Within r²SCAN, intermetallic YScZn$_2$ (P4/mmm) is found to have a bulk modulus of 74 GPa.
Within r²SCAN+rVV10, the potassium lead scandium bromide KPbScBr$_6$ (P-31c) is found to have an electrons per atom (filled shells, Br 4p) of 5.5 and a band centre from the valence band top (filled shells, Br 4p) of -1.53 eV.
Within r²SCAN, intermetallic Zr$_2$Nb$_2$Pt (I4/mmm) is found to have a unscreened plasma energy of free electrons of 4.80 eV, a least unscreened plasma energy over polarisations of 4.04 eV, a lowest plasmon of 10.89 eV, a plasmonic quality −ε1/ε2 at 633 nm of 0.32, a sunlight absorbed by an opaque piece of 35 % and a daylight through a 10 nm film of 17 %.
Within r²SCAN+rVV10, the rubidium thallium iodide Rb$_5$TlI$_6$ (C2/m) is found to have a distance to the next valence band of 0.35 eV.
the radium strontium chloride RaSrCl$_4$ (P4/mmm) was studied in r²SCAN + spin-orbit coupling, where its valence spin splitting equals 0.00 meV, its valence spin splitting coefficient α equals 0.00 eV Å, its conduction spin splitting equals 0.00 meV and its conduction spin splitting coefficient α equals 0.00 eV Å.
intermetallic Hf$_2$Pd$_9$Zn (P4/mmm) was studied in r²SCAN, where its plasma frequency equals 3.74 eV, its rms Fermi velocity equals 4.08 ×10⁵ m/s, its resistivity times mean free path equals 17.5 ×10⁻¹⁶ Ω m², its lowest plasma frequency equals 2.49 eV, its highest plasma frequency equals 4.23 eV and its resistivity times mean free path along best axis equals 14.8 ×10⁻¹⁶ Ω m².
Within r²SCAN, tantalum oxide phosphate (TaO(PO$_4$)) (Pnma) is found to have an electron density of states mass of 2.8 m_e, an effective density of conduction states at 300 K of 1.2e+20 per cm³, a distance to the next conduction band of 0.00 eV, a hole mass of 2.5 m_e, a hole density of states mass of 6.7 m_e and an effective density of valence states at 300 K of 4.3e+20 per cm³.
In5Bi (C2/m) was studied in r²SCAN, where its colour CIELAB (L*) equals 93, its colour CIELAB (a*) equals 0.00, its colour CIELAB (b*) equals -1 and its colour CIELAB (C*) equals 1.
Within r²SCAN+rVV10 shifted to the HSE06 gap, Ag2SiTeS4 (P1) is found to have a refractive index at 589 nm (at 47° from b) of 2.99, a refractive index at 589 nm (at 37° from a) of 4.11 and a refractive index at 589 nm (at 51° from b) of 4.94.
intermetallic CaMgIn$_2$ (Fm-3m) was studied in r²SCAN, where its nearest neighbours (Ca–In) equals 3.20 Å and its nearest neighbours (Mg–In) equals 3.20 Å.
the manganese tantalum sulfide MnTa$_3$S$_8$ (P6$_3$mc) was studied in r²SCAN, where its resistivity times mean free path along worst axis equals 223 ×10⁻¹⁶ Ω m² and its spin polarisation of current equals -52 %.
Within r²SCAN, the lanthanum nickel palladium silicide La$_2$Ni$_4$PdSi$_3$ (P-4m2) is found to have an interband ε2 (0.5 eV) of 71, an interband ε2 (0.75 eV) of 39, an interband ε2 (1 eV) of 22, an interband ε2 (1.25 eV) of 19, an interband ε2 (1.5 eV) of 19 and an interband ε2 (2 eV) of 17.
Within r²SCAN, Sc2PtS (Cmcm) is found to have a mean interband ε2 from 800 to 2500 nm of 20.
Within r²SCAN, intermetallic Y$_5$Cu (C2/m) is found to have a magnetic moment of 0.00 μB per atom.
Within r²SCAN, the nickel aluminum phosphide Ni$_5$AlP (P4/mmm) is found to have an absorption of a small sphere in water (400 to 700 nm) of 18 μm²/μm³ and an absorption of a small sphere in water (700 to 1350 nm) of 3.0 μm²/μm³.
Ti5Bi (P-62m) was studied in r²SCAN, where its mean Bader basin volume (Ti) equals 16.3 Å³ and its mean Bader basin volume (Bi) equals 28.6 Å³.